Compound & System & Method & Remark & Core-level Mo 3d5/2 binding energy (from the Fermi level, calibrated to one measured line) [eV] & Core-level Mo 3d5/2 binding-energy shift (relative to the substrate's own line) [eV] \\
\hline
0.5 ML O(3-fold hollow)/Mo(110)-(2×1) & surface Mo atom (bonded to O and 10 Mo, and to N of the adsorbate; 1.0 Å below the adsorbate-free surface's top heavy atom) beside intact adsorbed HNMe2, θ = 0.89 nm⁻² & RPBE ΔSCF on r2SCAN+rVV10 geometries & its lab check passed, but had no case like this & 228.12 & 0.22 \\